{"compound": "α-cristobalite SiO2(101) with 4.9 single silanols per nm²", "system": "N atom (in C6H19HfInN3O2; bonded to 2 C, Hf and In) of the adsorbed product of the step In-O-H* + Hf(NMe2)4 → In-O-Hf(NMe2)3* + HNMe2 (earlier: InMe3 binds at O-H and loses Me as CH4, then H2O replaces the grafted group's Me with OH, releasing CH4 (twice)), coverage 0.61 per nm²", "method": "r2SCAN+rVV10", "remark": "the product may have lower forms", "min. N-C bond distance [Å]": 1.47, "maximum bond distance r_max(N–C) [Å]": 1.48, "interatomic distance between bonded N and Hf atoms [Å]": 2.16, "interatomic distance between bonded N and In atoms [Å]": 2.33, "vertical distance above the highest heavy atom of the adsorbate-free surface [Å]": 2.5}
{"compound": "(0001)-oriented β-Si₃N₄ with surface concentrations of 6.0 × 10¹⁴ NH₂/cm² and 6.0 × 10¹⁴ NH/cm²", "system": "N atom (in C12H30HfN3; bonded to 2 C and Hf; accepting an H bond from N; one of 3 alike) of the adsorbed product of the step N-H* + Hf(NEt2)4 → N-Hf(NEt2)3* + HNEt2, at a coverage of 0.67/nm²", "method": "r2SCAN+rVV10", "remark": "the product may have lower forms", "min. N-C bond distance [Å]": 1.46, "maximum bond distance r_max(N–C) [Å]": 1.47, "interatomic distance between bonded N and Hf atoms [Å]": 2.14, "H···A hydrogen-bond length (accepted from N) [Å]": 2.16, "vertical distance above the highest heavy atom of the adsorbate-free surface [Å]": 2.4}
{"compound": "gaseous tris(N,N'-diisopropylformamidinato)yttrium (Y(iPr-fmd)3)", "system": "N atom (bonded to 2 C and Y; one of 6 alike), isolated molecule", "method": "r2SCAN+rVV10", "min. N-C bond distance [Å]": 1.32, "maximum bond distance r_max(N–C) [Å]": 1.45, "interatomic distance between bonded N and Y atoms [Å]": 2.36}
{"compound": "clean RuAl(110)", "system": "N atom (bonded to 2 C and Hf) of intact adsorbed HfCp(NMe2)3, at a coverage of 1.00/nm²", "method": "r2SCAN+rVV10", "remark": "partly dissociated, with a bond stretched by over 18%; at best metastable, as a reacted form is lower", "min. N-C bond distance [Å]": 1.44, "maximum bond distance r_max(N–C) [Å]": 1.45, "interatomic distance between bonded N and Hf atoms [Å]": 2.09, "vertical distance above the highest heavy atom of the adsorbate-free surface [Å]": 4.6}
{"compound": "amorphous InGaZnO4 with 6.9 OH per nm²", "system": "N atom (in C10H31N5Ta; bonded to 2 C and Ta; one of 3 alike) of reacted Ta(NMe2)5 (turned into C10H31N5Ta (with H from the slab, on Ga and O)), coverage 0.86 per nm²", "method": "r2SCAN+rVV10", "remark": "one small patch, and a learned potential made the glass; the surface is metastable, as it has a lower form; other products may be lower", "min. N-C bond distance [Å]": 1.45, "maximum bond distance r_max(N–C) [Å]": 1.46, "interatomic distance between bonded N and Ta atoms [Å]": 2.01, "vertical distance above the highest heavy atom of the adsorbate-free surface [Å]": 2.3}
{"compound": "gaseous trimethyl(pyrrolidino)silane (SiMe3(NC4H8))", "system": "N atom (bonded to 2 C and Si), gas phase, single molecule", "method": "r2SCAN+rVV10", "min. N-C bond distance [Å]": 1.46, "maximum bond distance r_max(N–C) [Å]": 1.47, "interatomic distance between bonded N and Si atoms [Å]": 1.72}
{"compound": "clean (0001) surface of ruthenium", "system": "N atom (in C8H20N2Si; bonded to 2 C and Si, and to Ru of the surface) of reacted SiH2(NEt2)2 (split into C8H20N2Si (on Ru) and 2 × H (on Ru)), at a coverage of 0.63/nm²", "method": "r2SCAN+rVV10", "remark": "other products may be lower", "min. N-C bond distance [Å]": 1.48, "maximum bond distance r_max(N–C) [Å]": 1.49, "interatomic distance between bonded N and Si atoms [Å]": 1.82, "adsorbate–surface N–Ru bond length [Å]": 2.30, "vertical distance above the highest heavy atom of the adsorbate-free surface [Å]": 2.4}
{"compound": "hydroxylated (0001) surface of wurtzite ZnO with 5.6 bridging OH groups per nm²", "system": "N atom (in C6H18N3Zr; bonded to 2 C and Zr) of the adsorbed product of the step O-H* + Zr(NMe2)4 → O-Zr(NMe2)3* + HNMe2, at a coverage of 0.92/nm²", "method": "r2SCAN+rVV10", "remark": "the slab has an unscreened polarization field; the product may have lower forms", "min. N-C bond distance [Å]": 1.44, "maximum bond distance r_max(N–C) [Å]": 1.45, "interatomic distance between bonded N and Zr atoms [Å]": 2.06, "vertical distance above the highest heavy atom of the adsorbate-free surface [Å]": 3.4}
{"compound": "CoSi₂(111) (bare, Si-Co-Si termination)", "system": "N atom (bonded to 2 C and Hf) of intact adsorbed Hf(NEtMe)4, at a coverage of 0.91/nm²", "method": "r2SCAN+rVV10", "min. N-C bond distance [Å]": 1.45, "maximum bond distance r_max(N–C) [Å]": 1.46, "interatomic distance between bonded N and Hf atoms [Å]": 2.09, "vertical distance above the highest heavy atom of the adsorbate-free surface [Å]": 3.9}
{"compound": "hydroxylated monoclinic HfO2(-111), with 2.3 terminal OH and 2.3 bridging OH per nm²", "system": "N atom (in C9H24HfN3O3; bonded to 2 C and Hf, and to Hf of the surface; one of 2 alike) of the adsorbed product of the step O-Hf(NEtMe)3* + O3 → O-Hf(NEtMe)2(NMeCHMe-OOOH)* (earlier: Hf(NEtMe)4 binds at O-H and loses NEtMe as HNEtMe), coverage 0.76 per nm²", "method": "r2SCAN+rVV10", "remark": "the product may have lower forms", "min. N-C bond distance [Å]": 1.48, "maximum bond distance r_max(N–C) [Å]": 1.50, "interatomic distance between bonded N and Hf atoms [Å]": 2.20, "adsorbate–surface N–Hf bond length [Å]": 2.42, "vertical distance above the highest heavy atom of the adsorbate-free surface [Å]": 0.8}
{"compound": "TiN(111), with a full layer of O in the places of the next N, and H on one O in three", "system": "N atom (in C6H19N2Si, which has no bond to the surface; bonded to 2 C and Si) of reacted SiMe2(NMe2)2 (turned into C6H19N2Si (with H from the slab, with no bond to the surface)), coverage 1.08 per nm²", "method": "r2SCAN+rVV10", "remark": "an idealized termination; other products may be lower", "min. N-C bond distance [Å]": 1.45, "maximum bond distance r_max(N–C) [Å]": 1.46, "interatomic distance between bonded N and Si atoms [Å]": 1.70, "vertical distance above the highest heavy atom of the adsorbate-free surface [Å]": 3.7}
{"compound": "Si(100)-(2×1):Cl with Cl–Si–Si–Cl dimers", "system": "N atom (bonded to 3 C; one of 2 alike) of intact adsorbed 1,3-dimethylimidazol-2-ylidene, at a coverage of 0.85/nm²", "method": "r2SCAN+rVV10", "remark": "a bond of the surface opens", "min. N-C bond distance [Å]": 1.35, "maximum bond distance r_max(N–C) [Å]": 1.44, "vertical distance above the highest heavy atom of the adsorbate-free surface [Å]": 0.4}
{"compound": "amorphous Al₂O₃ with a surface fluorine density of 7.2 nm⁻²", "system": "N atom (bonded to 2 C, and to Al of the surface) of intact adsorbed pyridine, at a coverage of 0.90/nm²", "method": "r2SCAN+rVV10", "remark": "one small patch, and a learned potential made the glass; the surface is metastable, as it has a lower form", "min. N-C bond distance [Å]": 1.34, "maximum bond distance r_max(N–C) [Å]": 1.35, "adsorbate–surface N–Al bond length [Å]": 1.99, "vertical distance above the highest heavy atom of the adsorbate-free surface [Å]": 0.2}
{"compound": "pristine (0001) facet of hexagonal-phase La₂O₃", "system": "N atom (in C6H18HfN3; bonded to 2 C and Hf, and to La of the surface) of the adsorbed product of the step Hf(NMe2)4 → Hf(NMe2)3* + NMe2*, at a coverage of 0.83/nm²", "method": "r2SCAN+rVV10", "remark": "the product may have lower forms", "min. N-C bond distance [Å]": 1.45, "maximum bond distance r_max(N–C) [Å]": 1.46, "interatomic distance between bonded N and Hf atoms [Å]": 2.16, "adsorbate–surface N–La bond length [Å]": 2.69, "vertical distance above the highest heavy atom of the adsorbate-free surface [Å]": 2.1}
{"compound": "clean (110) surface of tungsten", "system": "N atom (in C8H23N4Zr; bonded to 2 C and Zr) of reacted Zr(NMe2)4 (split into C8H23N4Zr (on W) and H (on W)), at a coverage of 0.88/nm²", "method": "r2SCAN+rVV10", "remark": "other products may be lower", "min. N-C bond distance [Å]": 1.44, "maximum bond distance r_max(N–C) [Å]": 1.45, "interatomic distance between bonded N and Zr atoms [Å]": 2.09, "vertical distance above the highest heavy atom of the adsorbate-free surface [Å]": 4.7}
{"compound": "bare NiSi (010) substrate (Pnma axes, b < a, c)", "system": "N atom (bonded to 2 C and Si, and to Si of the surface) of intact adsorbed SiH(NMe2)3, at a coverage of 0.89/nm²", "method": "r2SCAN+rVV10", "remark": "the thin slab distorts; the surface is metastable, as it has a lower form; at best metastable, as a reacted form is lower", "min. N-C bond distance [Å]": 1.48, "maximum bond distance r_max(N–C) [Å]": 1.49, "interatomic distance between bonded N and Si atoms [Å]": 1.95, "adsorbate–surface N–Si bond length [Å]": 1.92, "vertical distance above the highest heavy atom of the adsorbate-free surface [Å]": 2.0}